First-principles data

w-Al0.75Sc0.25N:Y with Y at 16.7% of cation sites, film orientation (0001), +1% biaxial strain, Al28Sc12Y8N48 simulation cell, one quasi-random structure by DFT (PBEsol) (remark: not checked against measurements) → static permittivity perpendicular to c (at fixed strain) 11.02, static permittivity along c (at fixed strain) 16.43